DFT results

ZrO2 in P42/nmc, +1.5% shear strain between [001] and [110] by DFT (PBEsol) => strain energy 0.257 meV atom⁻¹, τ 0.513 GPa
MgHgS₂ in Cm, monoclinic, +2% biaxial strain parallel to (001) by DFT (PBEsol) => strain energy 3.556 meV atom⁻¹, mean biaxial stress (tension positive) 1.206 GPa
Mn₂CoInN in P4/mmm, tetragonal, -1% biaxial strain parallel to (001) by PET-OMat-S (machine-learned potential) => strain energy 1.756 meV atom⁻¹, mean biaxial stress (tension positive) -2.644 GPa
Cd₄GeSiO₈ in P2/m, monoclinic, +0.8% biaxial strain parallel to (010) by PET-MAD-S 1.6 (machine-learned potential) => strain energy 1.667 meV atom⁻¹, mean biaxial stress (tension positive) 2.967 GPa